At the GGA-PBEsol level, Ba$_8$Ni$_3$Pt (R$\bar{3}$m) shows a bulk modulus of 14 GPa.

At the PET-OMat-S (machine-learned potential) level, TaWV$_2$P$_4$ (Fmm2) shows a bulk modulus of 186 GPa.